Calculated properties

According to r²SCAN+rVV10, Nb3Cl8 [P-3m1] (remark: without LO-TO splitting) has a maximum zone-center phonon frequency (no LO-TO splitting) of 405 cm-1.
At the DFT (r2SCAN) level, Hf3Sr4O10 [I4/mmm] (remark: without LO-TO splitting) shows a maximum zone-center phonon frequency (no LO-TO splitting) of 776 cm-1.